Within transition-state theory on rev-vdW-DF2//r2SCAN+rVV10, SiCl4 adsorbed on amorphous SiO2 film surface with an areal OH density of 4.1/nm² (1.45 nm² of surface per supercell) (remark: not checked against measurements; one patch of a glass that a learned potential made; the reference surface relaxed to a lower form; the slab has a lower form) is found to have a Arrhenius activation energy of molecular desorption (250 °C) of 0.43 eV, a log10 of the rate constant of molecular desorption in s⁻¹ (150 °C) of 10.6, a log10 of the rate constant of molecular desorption in s⁻¹ (250 °C) of 11.6, a log10 of the rate constant of molecular desorption in s⁻¹ (350 °C) of 12.2 and a log10 of the rate constant of molecular desorption in s⁻¹ (450 °C) of 12.7.

Within transition-state theory on r2SCAN+rVV10, tricarbonyl(trimethylenemethane)ruthenium adsorbed on a full inhibitor layer of 1,2,4-triazole (bound by triazole + NH2* → C2H2N3* + NH3; 3.4 per nm²), less one molecule per cell, on amorphous Si3N4 with 4.3 NH2 and 4.3 NH per nm² (1.16 nm² cell) (remark: not checked against measurements; one patch of a glass that a learned potential made; the slab has a lower form; with estimated vibrations) is found to have a Arrhenius activation energy of molecular desorption (250 °C) of 0.70 eV, a log10 of the prefactor of molecular desorption in s⁻¹ (250 °C) of 17.6, a log10 of the rate constant of molecular desorption in s⁻¹ (150 °C) of 9.2, a log10 of the rate constant of molecular desorption in s⁻¹ (250 °C) of 10.8 and a log10 of the rate constant of molecular desorption in s⁻¹ (350 °C) of 11.9.

Within transition-state theory on r2SCAN+rVV10, Mo(CO)6 adsorbed on a full inhibitor layer of benzaldehyde (bound by benzaldehyde → C7H5O* + ½ H2; 2.0 per nm²) on W (110), bare (1.48 nm² of surface per supercell) (remark: not checked against measurements; with estimated vibrations) is found to have a Arrhenius activation energy of molecular desorption (250 °C) of 0.70 eV, a log10 of the prefactor of molecular desorption in s⁻¹ (250 °C) of 19.5, a log10 of the rate constant of molecular desorption in s⁻¹ (150 °C) of 11.1 and a log10 of the rate constant of molecular desorption in s⁻¹ (250 °C) of 12.7.

Within transition-state theory on optB88-vdW//r2SCAN+rVV10, pentakis(dimethylamido)tantalum adsorbed on a full inhibitor layer of acetylacetone (enol) (bound by Hacac → C5H7O2* + ½ H2; 2.5 per nm²) on Ru (0001), bare (1.57 nm² of surface per supercell) (remark: not checked against measurements; with estimated vibrations) is found to have a Arrhenius activation energy of molecular desorption (250 °C) of 1.19 eV, a log10 of the rate constant of molecular desorption in s⁻¹ (150 °C) of 5.5, a log10 of the rate constant of molecular desorption in s⁻¹ (250 °C) of 8.2 and a log10 of the rate constant of molecular desorption in s⁻¹ (350 °C) of 10.0.

Within transition-state theory on rev-vdW-DF2//r2SCAN+rVV10, bis(tert-butylimido)bis(dimethylamido)molybdenum adsorbed on a full inhibitor layer of ethanol (bound by EtOH + OH* → C2H5O* + H2O; 5.4 per nm²), less one molecule per cell, on amorphous Al2O3 film surface with an areal OH density of 7.2/nm² (1.11 nm² of surface per supercell) (remark: not checked against measurements; crowded by its periodic images; one patch of a glass that a learned potential made; the slab has a lower form; with estimated vibrations) is found to have a Arrhenius activation energy of molecular desorption (250 °C) of 0.78 eV, a log10 of the rate constant of molecular desorption in s⁻¹ (150 °C) of 10.4 and a log10 of the rate constant of molecular desorption in s⁻¹ (250 °C) of 12.2.

Within transition-state theory on optB88-vdW//r2SCAN+rVV10, MoCl5 adsorbed on amorphous HfO2 with 6.7 OH per nm² (1.19 nm² cell) (remark: not checked against measurements; includes a rearrangement of the surface; one patch of a glass that a learned potential made) is found to have a Arrhenius activation energy of molecular desorption (250 °C) of 2.61 eV, a log10 of the rate constant of molecular desorption in s⁻¹ (150 °C) of -13.1, a log10 of the rate constant of molecular desorption in s⁻¹ (250 °C) of -7.1, a log10 of the rate constant of molecular desorption in s⁻¹ (350 °C) of -3.1 and a log10 of the rate constant of molecular desorption in s⁻¹ (450 °C) of -0.2.

Mo(CO)6 adsorbed on a full inhibitor layer of hexafluoroacetylacetone (enol) (bound by Hhfac → C5HO2F6* + ½ H2; 2.6 per nm²) on Mo (110), bare (1.54 nm² of surface per supercell) was studied in transition-state theory on r2SCAN+rVV10 (remark: not checked against measurements; with estimated vibrations), where its Arrhenius activation energy of molecular desorption (250 °C) equals 0.37 eV, its log10 of the prefactor of molecular desorption in s⁻¹ (250 °C) equals 16.4, its log10 of the rate constant of molecular desorption in s⁻¹ (150 °C) equals 11.9 and its log10 of the rate constant of molecular desorption in s⁻¹ (250 °C) equals 12.8.